DFT results

gaseous RuCl3(OH)⁺, doublet, cation of: trichloro(hydroxo)ruthenium / ωB97X-D3(BJ) / minimum Ru–Cl distance between central atom and ligand 2.113 Å / center-to-ligand d_max(Ru–Cl) 2.141 Å / Ru-O internuclear distance 1.785 Å / min ∠Cl-Ru-Cl 103 ° / largest Cl–Ru–Cl bond angle 121 ° / smallest Cl–Ru–O bond angle 100 °
gaseous RuCl3(NH2), name: amidotrichlororuthenium / ωB97X-D3(BJ) / minimum Ru–Cl distance between central atom and ligand 2.186 Å / center-to-ligand d_max(Ru–Cl) 2.230 Å / Ru-N internuclear distance 1.792 Å / min ∠Cl-Ru-Cl 98 ° / largest Cl–Ru–Cl bond angle 125 ° / smallest Cl–Ru–N bond angle 92 °